Computed values

Sn at the Σ5 (210)[001] symmetric tilt grain boundary in fcc Ir, 1.21 solute atoms per nm²
functional: PBEsol
remark: the same calculation in r2SCAN missed its lab check
segregation energy from its most stable site in bulk Ir (negative if bound) (most stable site): -1.10 eV